Simulation summary

When gaseous CdCl (name: cadmium monochloride) is calculated with ωB97X-D3(BJ), the r(Cd-Cl) is 2.351 angstrom.

We ran HSE06 + Boltzmann transport with a constant relaxation time on orthorhombic dinickel silicide (after r2SCAN structural relaxation, unit cell with b < a < c) (remark: the same calculation in r2SCAN missed its lab check on Hall coefficients for a constant mean free path; the mean Hall coefficient's sign depends on the scattering that is assumed) and found that its low-field Hall coefficient R0 for H ∥ a at T = 295 K is 0.626 ×10⁻¹⁰ m³/C, its normal Hall coefficient at 295 K (low field along b, negative for n-type conduction) is -2.61 ×10⁻¹⁰ m³/C, its weak-field ordinary Hall constant at 295 K for a c-axis field (positive if hole-like) is 2.73 ×10⁻¹⁰ m³/C and its orientation-averaged normal Hall coefficient at 295 K (low field, negative for n-type conduction) is 0.250 ×10⁻¹⁰ m³/C.

We ran r2SCAN+rVV10 on CHF₃/graphene (freestanding) (molecular adsorbate, areal density 0.77 nm⁻²) and found that its surface distortion energy is 0.00 eV, its energy cost of distorting the adsorbate from its free geometry to its adsorbed geometry is 0.00 eV, its interaction energy between the deformed adsorbate and the deformed surface is -0.22 eV, its E_ads,nl (nonlocal dispersion part of the adsorption energy) is -0.13 eV, its ΔZPVE upon adsorption is 0.01 eV and its highest harmonic wavenumber of the adsorbate is 3098 1/cm.

We ran PBEsol with a finer k-mesh on r2SCAN+rVV10 geometries on a shorted FeCAP made of (001)-oriented Pca21 Hf₀.₅Zr₀.₅O₂ and Al(111) electrodes (thickness = 8 cation planes, ordered alloy configuration, misfit strain applied to the fcc Al electrodes, abrupt interfaces and a single domain assumed, polarization w.r.t. nonpolar cubic fluorite) (remark: the same calculation in r2SCAN+rVV10 missed its lab check; the electrode is strained by up to 6.9%; includes any change in the interface's bonding) and found that its change in electron Schottky barrier height on polarization reversal (P away from minus toward the electrode) is -0.01 eV.

We ran HSE on a defect of charge +2 consisting of holes self-trapped as a peroxide in an amorphous oxide of indium, gallium and zinc in the atomic ratio 1:4:1 (averaged over sites at the valence band maximum, Fermi level at the CBM, relative to the defect-free film) (remark: a learned potential made the glass; not checked against measurements, and a related check on crystals missed) and found that its formation energy at charge +2 is 4.10 eV.

When polar orthorhombic (Pca21) HfO2 with Sc on 12.5% of the cation sites and compensating vacancies on 3.12% of the O sites (stress-free, one quasi-random Hf28Sc4O62 cell) is calculated with r2SCAN+rVV10, the Born effective charge Z* of Sc (average) is 3.92 e, the Born effective charge Z* of Hf (average) is 5.15 e and the Born effective charge Z* of O (average) is -2.58 e.

When Sc on C's site in 3C-SiC (F-43m) (charge +1, Sc relaxed off the site, like an interstitial beside a vacancy, no free-carrier scattering, 1e20 defects/cm³) is calculated with PBEsol (partly with r2SCAN force constants) + T-matrix and Boltzmann transport (remark: the same calculation in r2SCAN missed its lab check on dopants that give free carriers; the defect's scattering is probably a little low; may not be converged in the phonon mesh; from a small supercell, whose images affect the defect strongly), the kL (T = 200 K) is 255 W m⁻¹ K⁻¹, the kL (T = 400 K) is 136 W m⁻¹ K⁻¹ and the kL (T = 600 K) is 97.7 W m⁻¹ K⁻¹.

We ran r2SCAN + Boltzmann transport with a constant relaxation time on ThCr2Si2-type SrRh₂As₂ (cell and coordinates from the r²SCAN meta-GGA) (remark: this method missed its lab check on Hall coefficients for a constant mean free path; the mean Hall coefficient's sign depends on the scattering that is assumed) and found that its low-field Hall coefficient R0 for H ∥ a at T = 295 K is 0.820 ×10⁻¹⁰ m³/C, its weak-field ordinary Hall constant at 295 K for a c-axis field (positive if hole-like) is 0.520 ×10⁻¹⁰ m³/C and its orientation-averaged normal Hall coefficient at 295 K (low field, negative for n-type conduction) is 0.720 ×10⁻¹⁰ m³/C.